Calculated properties

| formula | case | method | remark | result |
|---|---|---|---|---|
| *H2O + *F → *HF + *OH on Mo(111) | - | rev-vdW-DF2 | not checked against measurements | ΔE_rxn (species adsorbed separately) 0.45 eV |
| SiO2 (amorphous, Si:OH = 6:1, model formula Si36O75H6) | reaction Si-OH + H2O → Si-OH + H2O of one molecule with one Si-OH bond, for a representative 1.62 Å bond between the Si under attack (bound to 4 O) and the leaving-group O (bound to 1 H and 1 Si, bond angle 118°) | PBE0-D3(BJ) on r2SCAN+rVV10 geometries | the same calculation in r2SCAN+rVV10 missed its lab check on reaction energies; the glass is a bond-switching model; an exchange, so it measures only a rearrangement of the glass | reaction energy (relative to the gas-phase molecule and pristine glass, by-product in the gas phase, negative if exothermic) -0.01 eV |
| clean Si(001)-2×1, strained by −1.5% in its plane | reaction Sn (second layer) + Si (top layer) → Sn (top layer) + Si (second layer) (direct exchange between the top two layers; the two bonded atoms swap places directly, with no adatom or vacancy to help), 2.29 nm² cell | HSE06-D3(BJ)//r2SCAN+rVV10 | not checked against measurements; a bare dimer is flat rather than buckled in some state | reaction energy ΔE -0.45 eV; reaction energy to the product at the most stable site found -0.75 eV |
| step NbCl2* + H* → NbCl* + HCl* on NbSi2(10-12) with Si termination | - | rev-vdW-DF2 | this method puts whole depositions too far uphill; the surface itself rearranges | ΔE_rxn (species adsorbed separately) 1.54 eV |